amorphous In-Ga mixed oxide with a molar In-to-Ga ratio of 2:1, In atom (bonded to 5 O; to 6 O without the defect; 2.65 Å from the defect) at an O vacancy (charge +2; the missing O was bonded to 2 In and 1 Ga; nearest metals Ga at 2.6 Å, In at 2.6 Å, In at 2.8 Å, In at 3.2 Å and In at 3.4 Å) by DFT-r2SCAN (remark: not checked against measurements; a learned potential made the glass; includes a lasting rearrangement of the glass; without the cell's charged background, about 0.2 eV higher per unit of positive charge; with the core hole its sign may differ) -> In 1s XPS binding energy shift (initial-state approximation) referenced to the mean of all In sites in the defect-free film 0.33 eV, defect-induced initial-state shift in the In 1s binding energy of the same atom 0.26 eV